Calculated properties

## hydroxylated monoclinic HfO2(-111), with 2.3 terminal OH and 2.3 bridging OH per nm², surface O atom (bonded to 3 Hf, and to Hf of the adsorbate; 1.4 Å below the adsorbate-free surface's top heavy atom) beside the adsorbed product of the step O-HfBr3* + H2O → O-HfBr2(OH)* + HBr (earlier: HfBr4 binds at O-H and loses Br as HBr), coverage 0.76 per nm²
r2SCAN on r2SCAN+rVV10 geometries results
remark: the product may have lower forms
ground-state Bader charge of O: -1.33 e
Bader charge of O with the core hole (hole charge included): -0.82 e